Calculated properties

1. OsSi2P4 (Pmn21): DFT-r2SCAN calculated lowest direct bandgap 0.88 eV
2. FeVO$_3$ (R3c, no. 161): r2SCAN+U max. atomic moment 3.86 μ_B, magnetisation μ$_{0M}$ 0.00 T, energy of the lowest non-ferromagnetic order relative to the ferromagnetic state -165 meV per magnetic atom; vs expt.: FeVO3 (phase not stated): saturation moment per atom = 0.03 μB (4.2 K, at 11 kG, weak net moment, vibrating coil magnetometer)
3. Mg$_2$Zr$_7$Pt (P4mm, no. 99): DFT-r2SCAN mass per unit volume 6.59 g/cc, atomisation energy per atom 5.10 eV/atom, density of states at the Fermi level 0.825 per eV per atom
4. Yb$_2$AlTaO$_6$ (Fm-3m, no. 225): DFT-r2SCAN enthalpy of formation -3.26 eV/atom